Simulation summary

revTPSS predicts that In2BP3O12 (P63/m) has a theoretical direct band gap of 4.25 eV.